Calculated properties

| Compound | Space group | Method | Result |
|---|---|---|---|
| SrPdPtSn2 | P4/nmm | DFT-r2SCAN | unscreened plasma energy of free electrons 5.10 eV; least unscreened plasma energy over polarisations 3.09 eV; lowest plasmon 11.97 eV; plasmonic quality −ε1/ε2 at 633 nm 0.83; sunlight absorbed by an opaque piece 33 %; daylight through a 10 nm film 41 % |
| Nb3Mo3Al2 | R32 | DFT-r2SCAN | absorption of a small sphere in water (400 to 700 nm) 9.8 μm²/μm³; absorption of a small sphere in water (700 to 1350 nm) 4.1 μm²/μm³ |
| Ca3Cu4 | Cmcm | DFT-r2SCAN | computed band gap 0.00 eV |
| SrMg4Ir | Pmma | DFT-r2SCAN | absorption of a small sphere in water (400 to 700 nm) 26 μm²/μm³; absorption of a small sphere in water (700 to 1350 nm) 5.2 μm²/μm³ |
| K2Ac2Zr3O10 | I4/mmm | DFT-r2SCAN | hole mass (in the ab plane) 10 m_e; hole mass (along c) 3.0 m_e |
| NaAgMnI4 | I-4 | r2SCAN+U+rVV10 | hole mass (in the ab plane) 1.7 m_e; hole mass (along c) 1.8 m_e |
| ZrTiCuAu | P4mm | DFT-r2SCAN | mean Bader basin volume (Zr) 17.9 Å³; mean Bader basin volume (Ti) 12.7 Å³; mean Bader basin volume (Cu) 15.4 Å³; mean Bader basin volume (Au) 22.2 Å³ |
| CuSbSe2 | Pm | r2SCAN+rVV10 | bulk modulus 32 GPa |
| CaLaPt2 | Amm2 | DFT-r2SCAN | electrons per atom (filled shells, La 5d) 2.1; band centre from the Fermi level (filled shells, La 5d) -2.97 eV; electrons per atom (filled shells, La 4f) 0.2; band centre from the Fermi level (filled shells, La 4f) -2.51 eV; electrons per atom (filled shells, Pt 5d) 9.2; band centre from the Fermi level (filled shells, Pt 5d) -3.17 eV |
| PdCu6Ga | P-6m2 | DFT-r2SCAN | interband ε2 (3 eV) 8.3; interband ε2 (5 eV) 5.7 |
| ScZr2Ni3 | P4/mmm | DFT-r2SCAN | nearest neighbours (Zr–Ni) 2.72 Å; nearest neighbours (Sc–Ni) 2.79 Å |
| Ta2VCr3 | R-3m | DFT-r2SCAN | absorption of a small sphere in water (400 to 700 nm) 8.0 μm²/μm³; absorption of a small sphere in water (700 to 1350 nm) 2.4 μm²/μm³ |
| KMgAlH6 | P312 | r2SCAN shifted to the HSE06 gap | onset of direct absorption at 1 per μm 5.22 eV; computed onset above band gap 1.04 eV; onset of direct absorption at 10 per μm 5.63 eV; direct absorption at 589 nm 0.00 per μm; efficiency of an ideal solar cell 0.5 μm thick by direct absorption 0.0 % |
| La2RuRh4B4 | Fmmm | DFT-r2SCAN | shear modulus 96.8 GPa; Young's modulus 248 GPa; Poisson ratio 0.28; density 8.85 g/cm³; hydrostatic bulk modulus 191 GPa; universal anisotropy index 0.13 |
| Ni5InSe8 | F-43m | DFT-r2SCAN | states at the Fermi level 0.37 per eV per atom |
| RbLiCmO3 | Cmcm | DFT-r2SCAN | electrons per atom (filled shells, Rb 4p) 5.9; band centre from the Fermi level (filled shells, Rb 4p) -10.87 eV; electrons per atom (filled shells, Cm 6d) 1.4; band centre from the Fermi level (filled shells, Cm 6d) -3.56 eV; electrons per atom (filled shells, Cm 5f) 6.9; band centre from the Fermi level (filled shells, Cm 5f) -2.30 eV |